Simulation summary

When a Zn atom (bonded to 4 O; 3.29 Å from the defect) at an O vacancy holding one H (charge +1; as H on metal; the missing O was bonded to 1 In and 3 Zn; nearest metals Zn at 2.0 Å, Zn at 2.1 Å, In at 2.4 Å, Zn at 2.8 Å and Zn at 3.4 Å) in amorphous In-Zn oxide (In:Zn = 1:3) is calculated with HSE06 on r²SCAN geometries (remark: such values missed their lab check; a learned potential made the glass), the C_Q(⁶⁷Zn) is 15.8 MHz.
When a Zn atom (bonded to 4 O; 3.85 Å from the defect) at interstitial H (charge -1; as a hydroxyl; nearest metals Zn at 2.4 Å, Ga at 2.4 Å, Zn at 2.4 Å, Zn at 2.6 Å and Ga at 3.2 Å) in amorphous gallium-zinc oxide (1:1 Ga:Zn) is calculated with r2SCAN (remark: such values missed their lab check; a learned potential made the glass; metals trap two of the electrons; includes a lasting rearrangement of the glass; the sign means little, as η is near 1), the C_Q(⁶⁷Zn) is -20.6 MHz and the η (EFG) is 0.96.
When a Zn atom (bonded to 4 O; 3.19 Å from the defect) at interstitial H (charge +1; as a hydroxyl; nearest metals Zn at 2.2 Å, Zn at 2.3 Å, Zn at 2.5 Å, Zn at 2.8 Å and Zn at 2.9 Å) in amorphous In-Zn oxide (In:Zn = 1:5) is calculated with HSE06 on r²SCAN geometries (remark: such values missed their lab check; a learned potential made the glass; the sign means little, as η is near 1), the C_Q(⁶⁷Zn) is -11.0 MHz.
We ran LAK on r²SCAN geometries on a Zn atom (neighbours O at 1.98, 1.99, 2.07 and 2.30 Å; H at 1.65 Å; nearest metal Zn at 2.61 Å; 1.65 Å from the defect) at interstitial H (charge -1; as H on metal; nearest metals Zn at 1.7 Å, Zn at 1.7 Å, Ga at 2.9 Å, Zn at 3.1 Å and Ga at 3.4 Å) in amorphous In-Ga-Zn oxide (In:Ga:Zn = 1:3:6) (remark: such values missed their lab check; a learned potential made the glass; usually not the lowest form at this charge) and found that its C_Q(⁶⁷Zn) is -17.5 MHz and its η (EFG) is 0.71.
We ran r2SCAN on a Zn atom (bonded to 4 O; to 3 O without the defect; 3.68 Å from the defect) at interstitial H (charge -1; as H on metal; nearest metals Ga at 1.7 Å, Zn at 1.7 Å, Ga at 2.6 Å, Zn at 2.9 Å and Zn at 3.3 Å) in amorphous gallium-zinc oxide (1:2 Ga:Zn) (remark: such values missed their lab check; a learned potential made the glass; usually not the lowest form at this charge) and found that its C_Q(⁶⁷Zn) is 13.9 MHz and its η (EFG) is 0.46.
We ran HSE06 on r²SCAN geometries on a Zn atom (bonded to 4 O; 2.42 Å from the defect) at an O vacancy (charge +2; the missing O was bonded to 1 Ga and 3 Zn; nearest metals Zn at 2.2 Å, Zn at 2.4 Å, Zn at 2.8 Å, Ga at 2.9 Å and Ga at 3.1 Å) in amorphous gallium-zinc oxide (1:5 Ga:Zn) (remark: such values missed their lab check; a learned potential made the glass; includes a lasting rearrangement of the glass) and found that its C_Q(⁶⁷Zn) is 23.7 MHz.
We ran LAK on r²SCAN geometries on a Zn atom (bonded to 4 O; 3.36 Å from the defect) at interstitial H (charge -1; as a hydroxyl; nearest metals Zn at 2.3 Å, Zn at 2.4 Å, Ga at 2.7 Å, Zn at 2.9 Å and Ga at 3.0 Å) in amorphous In-Ga-Zn oxide (In:Ga:Zn = 2:1:3) (remark: such values missed their lab check; a learned potential made the glass; it may ionize in a larger cell; metals trap two of the electrons, and in HSE06 such forms are almost never as stable as charge +1) and found that its C_Q(⁶⁷Zn) is 13.8 MHz.
When a Zn atom (bonded to 4 O; 3.56 Å from the defect) at an O vacancy (charge 0; the missing O was bonded to 2 Ga and 1 Zn; nearest metals Ga at 1.2 Å, Ga at 1.5 Å, Zn at 2.7 Å, Ga at 3.5 Å and Zn at 3.6 Å) in amorphous gallium-zinc oxide (2:1 Ga:Zn) is calculated with LAK on r²SCAN geometries (remark: such values missed their lab check; a learned potential made the glass; includes a lasting rearrangement of the glass; the sign means little, as η is near 1), the C_Q(⁶⁷Zn) is 10.6 MHz.
When a Zn atom (bonded to 4 O; 3.62 Å from the defect) at an O vacancy (charge +2; the missing O was bonded to 2 Ga and 1 Zn; nearest metals Zn at 2.6 Å, Ga at 2.9 Å, Ga at 3.0 Å, Zn at 3.1 Å and Zn at 3.2 Å) in amorphous InGaZnO_x (In/Ga/Zn molar ratio 1/1/2) is calculated with r2SCAN (remark: such values missed their lab check; a learned potential made the glass; includes a lasting rearrangement of the glass), the C_Q(⁶⁷Zn) is -8.7 MHz and the η (EFG) is 0.29.
We ran LAK on r²SCAN geometries on a Zn atom (bonded to 5 O; 3.06 Å from the defect) at interstitial H (charge -1; as a hydroxyl; nearest metals Zn at 2.5 Å, In at 2.5 Å, Zn at 2.5 Å, In at 2.9 Å and Zn at 3.1 Å) in amorphous indium-zinc oxide (2:1 In:Zn) (remark: such values missed their lab check; a learned potential made the glass; it may ionize in a larger cell; metals trap two of the electrons, and in HSE06 such forms are almost never as stable as charge +1) and found that its C_Q(⁶⁷Zn) is -17.3 MHz.
We ran HSE06 on r²SCAN geometries on a Zn atom (bonded to 5 O; 2.53 Å from the defect) at interstitial H (charge +1; as a hydroxyl; nearest metals Ga at 2.3 Å, Zn at 2.4 Å, Zn at 2.5 Å, Zn at 2.5 Å and Ga at 2.9 Å) in amorphous InGaZnO4 of low density (5.53 g/cm³) (remark: such values missed their lab check; a learned potential made the glass) and found that its C_Q(⁶⁷Zn) is -21.6 MHz.
We ran LAK on r²SCAN geometries on a Zn atom (bonded to 4 O; 3.50 Å from the defect) at interstitial H (charge -1; as a hydroxyl; nearest metals Ga at 2.5 Å, In at 2.7 Å, In at 3.0 Å, Ga at 3.1 Å and Zn at 3.1 Å) in amorphous InGaZnO_x (In/Ga/Zn molar ratio 1/2/1) (remark: such values missed their lab check; a learned potential made the glass; it may ionize in a larger cell; metals trap two of the electrons, and in HSE06 such forms are almost never as stable as charge +1) and found that its C_Q(⁶⁷Zn) is 31.3 MHz.
We ran r²SCAN with semicore states on a Zn atom (bonded to 4 O at 1.92 to 2.00 Å) (the lower in coupling of 2 such) in amorphous In-Zn oxide (In:Zn = 1:2) (defect-free, quenched sample 3) (remark: such values missed their lab check; a learned potential made the glass) and found that its C_Q(⁶⁷Zn) is -19.0 MHz.
When a Zn atom (neighbours O at 1.94, 1.98, 2.04 and 2.18 Å; nearest metal In at 3.04 Å; 2.11 Å from the defect) at an O vacancy (charge +2; the missing O was bonded to 2 In, 1 Ga and 1 Zn; nearest metals Ga at 1.6 Å, Zn at 2.1 Å, In at 2.6 Å, In at 2.8 Å and Zn at 3.4 Å) in amorphous InGaZnO_x (In/Ga/Zn molar ratio 2/1/2) is calculated with LAK on r²SCAN geometries (remark: such values missed their lab check; a learned potential made the glass; the sign means little, as η is near 1), the C_Q(⁶⁷Zn) is -18.2 MHz and the η (EFG) is 0.98.